Computed values

With TASK, we obtain for an N vacancy near the Si<sub>3</sub>N<sub>4</sub>/GaN interface, polar faces of GaN (2.2 Å into the amorphous Si3N4 from interface 2, the N face, (000-1), of GaN against Si3N4, at a site bonded to 3 Si) (remark: one site in one model; shallow levels aren't counted; a nearby site is lower; a lower state of another sort isn't counted; its rebonding leaves an atom further out short of a bond) a stable charge with the Fermi level at the VBM of GaN of 3 e and a stable charge with the Fermi level at the CBM of GaN of 1 e.
Calculations on the V_Ga(H)_2 defect near the interface of an Al<sub>2</sub>SiO<sub>5</sub> overlayer on GaN(0001) (3.5 Å into the GaN from interface 1, the Ga face, (0001), of GaN against Al2SiO5) with r2SCAN meta-GGA (remark: one site in one model; shallow levels aren't counted; includes a wider rearrangement of the stack) yield a stable charge with the Fermi level at the VBM of GaN of 4 e and a stable charge with the Fermi level at the CBM of GaN of -1 e.
Calculations on an Al vacancy near the interface of pseudomorphic Al0.25Ga0.75N on GaN(0001) (1.0 Å into the Al0.25Ga0.75N from interface 2, the N face, (000-1), of GaN against Al0.25Ga0.75N, at a site bonded to 4 N) with TASK (remark: one site in one model; shallow levels aren't counted; the defect moves or rebonds away from this site) yield a stable charge with the Fermi level at the VBM of GaN of 3 e and a stable charge with the Fermi level at the CBM of GaN of -3 e.
With TASK, we obtain for F on N's site with added H near the interface of Al2O3 on GaN(0001) (6.2 Å into the GaN from interface 1, the Ga face, (0001), of GaN against Al2O3) (remark: one site in one model; shallow levels aren't counted) a stable charge with the Fermi level at the VBM of GaN of 3 e and a stable charge with the Fermi level at the CBM of GaN of 1 e.
Calculations on oxygen vacancy near the interface of (1-100)-oriented GaN with SiO<sub>2</sub> (2.3 Å into the amorphous SiO2 from interface 1, at a site bonded to 2 Si) with TASK (remark: one site in one model; shallow levels aren't counted) yield a stable charge with the Fermi level at the VBM of GaN of 2 e and a stable charge with the Fermi level at the CBM of GaN of 0.00 e.
Calculations on a near-interface O_i at the GaN(0001)/HfO<sub>2</sub> interface (4.4 Å into the amorphous HfO2 from interface 2, the N face, (000-1), of GaN against HfO2, bonded to 3 Hf + 1 O at charge 0, bonded to 4 Hf at charge -2) with r2SCAN meta-GGA (remark: one site in one model; shallow levels aren't counted; includes a wider rearrangement of the stack) yield a stable charge with the Fermi level at the VBM of GaN of 0.00 e and a stable charge with the Fermi level at the CBM of GaN of -2 e.
Calculations on H_i near the interface of Al<sub>0.5</sub>Ga<sub>0.5</sub>N grown pseudomorphically on GaN(0001) (2.6 Å into the Al0.5Ga0.5N from interface 2, the N face, (000-1), of GaN against Al0.5Ga0.5N, bonded to 1 Ga + 1 N at charge +1, bonded to 1 Al + 2 Ga at charge -1) with TASK (remark: one site in one model; shallow levels aren't counted) yield a stable charge with the Fermi level at the VBM of GaN of 1 e and a stable charge with the Fermi level at the CBM of GaN of -1 e.